| compound | space group | system | method | median mean free path of heat carriers [nm] | median group velocity vg of the heat carriers [km s⁻¹] | median phonon lifetime (heat-carrying modes) [ps] |
|---|---|---|---|---|---|---|
| monoclinic InRhF6 | C2/m, No. 12 | at T = 300 K | r2SCAN+rVV10 | 5.0 | 3.0 | 1.5 |
| Hg-1212 (Hg-1212) | - | at T = 300 K | r2SCAN meta-GGA | 8.1 | 2.3 | 4.3 |